Computed values

Within HISS, interstitial O in amorphous In-Ga-Zn oxide (In:Ga:Zn = 1:4:1) (at a site where it rests at charge 0 as a peroxide ion, with O bonded to In at 2.17 Å, In at 2.23 Å, and O bonded to Ga at 1.93 Å, Ga at 2.02 Å, Fermi level at the conduction band minimum, against ½O2) (remark: a learned potential made the glass; not checked against measurements, and a related check on crystals missed; a single hole may be bound too weakly; one site in one model) is found to have an E^f (q = -1) of -0.36 eV.